## MgSnN2 [Pna21]
PBEsol results
remark: doubtful
average electronic part of the relative permittivity: 6.192
n∞ (orientational average): 2.488

## AsCdPSr₂ [P2₁/m]
PBEsol results
remark: doubtful
average electronic part of the relative permittivity: 10.44
n∞ (orientational average): 3.232

## NbO₃Tl [R3m]
r²SCAN results
average electronic part of the relative permittivity: 6.048
n∞ (orientational average): 2.459

## In₂S₄Te [I4/m]
r²SCAN results
average electronic part of the relative permittivity: 6.943
n∞ (orientational average): 2.635

## AgGaGeSe₄ [I4̄]
PBEsol results
remark: doubtful
average electronic part of the relative permittivity: 9.717
average lattice thermal conductivity at 300 K: 2.734 W m-1 K-1
κ_lat ⊥ c at 300 K: 2.585 W m-1 K-1
κL along the c axis at 300 K: 3.034 W m-1 K-1
orientation-averaged phonon thermal conductivity at 300 K for isotopically pure material: 2.761 W m-1 K-1
n∞ (orientational average): 3.117

## Cd₃MgTe₇Zn₃ [R3m]
PBEsol results
remark: doubtful
average electronic part of the relative permittivity: 8.533
n∞ (orientational average): 2.921

## AsCl₅Rb₂ [I4mm]
PBEsol+D3(BJ) results
average electronic part of the relative permittivity: 2.979
n∞ (orientational average): 1.726
optical birefringence (extraordinary minus ordinary): -0.165

## AgLuS₃Sr [Cmcm]
PBEsol results
average electronic part of the relative permittivity: 6.850
n∞ (orientational average): 2.617

## In₂Mg₂O₅ [R3m]
r2SCAN+D3(BJ) results
average electronic part of the relative permittivity: 3.661
n∞ (orientational average): 1.913
optical birefringence (extraordinary minus ordinary): -0.060

## K3RbBeP2 [R3m]
r2SCAN+D3(BJ)-ATM results
average electronic part of the relative permittivity: 4.008
n∞ (orientational average): 2.002

## Na3Ca3P2Sb [P-62m]
r2SCAN+D4 results
remark: doubtful
average electronic part of the relative permittivity: 7.516
n∞ (orientational average): 2.741

## InO₇Ti₂Tl [C2]
r²SCAN results
average electronic part of the relative permittivity: 4.563
n∞ (orientational average): 2.136

## AsBeCs₂PRb₂ [R3m], ε_biax = +2.25% in the (0001) plane
PBEsol results
remark: doubtful
average electronic part of the relative permittivity: 4.918
n∞ (orientational average): 2.218

## γ-CuI
PBEsol results
remark: doubtful
average electronic part of the relative permittivity: 6.701
n∞ (orientational average): 2.589
experiment: electronic permittivity 5.5 (zincblende), refractive index 2.346 (marshite, at 589 nm, natural crystal)

## ordered Ba₁.₅Sr₁.₅BPO₃ [P6̄m2]
r2SCAN+D3(BJ) results
average electronic part of the relative permittivity: 4.571
n∞ (orientational average): 2.138
optical birefringence (extraordinary minus ordinary): -0.056

## Cd₃PbSe₂Te₂ [Cm]
r²SCAN results
average electronic part of the relative permittivity: 7.882
n∞ (orientational average): 2.808

## CaClI₃Rb₂ [Immm]
PBEsol results
average electronic part of the relative permittivity: 3.097
n∞ (orientational average): 1.760

## AlF₈In₂Y [P1̄]
r²SCAN results
average electronic part of the relative permittivity: 3.046
n∞ (orientational average): 1.745

## Sc₂Se₇Si₂ [C2/m]
PBEsol results
remark: doubtful
average electronic part of the relative permittivity: 10.60
n∞ (orientational average): 3.256

## Al₂GaSb₃ [R3]
r²SCAN results
remark: doubtful
average electronic part of the relative permittivity: 11.31
n∞ (orientational average): 3.363

## InN₂Y [Pmn2₁]
PBEsol results
remark: doubtful
average electronic part of the relative permittivity: 7.177
n∞ (orientational average): 2.679

## ordered Al₁.₅Ga₀.₅CO [Fmm2]
AM05 results
remark: doubtful
average electronic part of the relative permittivity: 5.755
n∞ (orientational average): 2.399

## ordered BeZn₁.₅Cd₀.₅Se₁.₅S₀.₅Te [P1]
r²SCAN results
average electronic part of the relative permittivity: 6.561
n∞ (orientational average): 2.561

## CdMg₄O₆Zn [C2/m]
r2SCAN+D3(BJ) results
average electronic part of the relative permittivity: 3.629
n∞ (orientational average): 1.905